Calculated properties

[LAK on r2SCAN geometries] InAlP2 (P-4m2) with Ge on 3.12% of the Al sites (3.4×10²⁰ cm⁻³), ordered alloy, periodic array of neutral dopants, at the undoped r2SCAN lattice, no spin-orbit coupling (remark: not checked against measurements): fraction of the conduction band edge state on germanium = 1.5 %, difference in conduction band edge energy between spin channels (minority minus majority) = 0.008 eV